G₀W₀@r²SCAN, before the exciton predicts that Ba3In4O9 (space group R32) has a one-shot GW bandgap before subtracting the exciton binding energy of 3.41 eV.
G₀W₀@r²SCAN, before the exciton gives TiSnO4 (space group Cmmm) a one-shot GW bandgap before subtracting the exciton binding energy of 3.70 eV.
G₀W₀@r²SCAN, before the exciton predicts that CaSnO3 (space group Pnma) has a one-shot GW bandgap before subtracting the exciton binding energy of 4.78 eV.
G₀W₀@r²SCAN, before the exciton gives BaSi4O9 (space group P-6c2) a one-shot GW bandgap before subtracting the exciton binding energy of 7.65 eV.
G₀W₀@r²SCAN, before the exciton gives MgCd3Te4 (space group P-43m) a one-shot GW bandgap before subtracting the exciton binding energy of 2.32 eV.
G₀W₀@r²SCAN, before the exciton predicts that RbHfF5 (space group Cmce) has a one-shot GW bandgap before subtracting the exciton binding energy of 11.46 eV.
G₀W₀@r²SCAN, before the exciton gives Ag2ZnSiTe4 (space group I-4) a one-shot GW bandgap before subtracting the exciton binding energy of 1.68 eV.
G₀W₀@r²SCAN, before the exciton gives Mg2HgS3 (space group Fdd2) a one-shot GW bandgap before subtracting the exciton binding energy of 3.30 eV.